DFT results

formula	symmetry	case	functional	result
TaNb6Co6	R-3m	-0.75% biaxial strain in the (10-10) plane	GGA-PBEsol	atomic volume 13.7 Å^3/atom
PdGeS	Pca2_1	-0.75% biaxial strain in the (010) plane	mBJ	median optical transition energy E_med 2.516 eV
Ta4Mo	R-3m	-	PET-OMat-S (machine-learned potential)	heat of formation -0.07 eV atom⁻¹
Li2HgBr4	I-4	-	HSE	atomic volume 30.1 Å^3/atom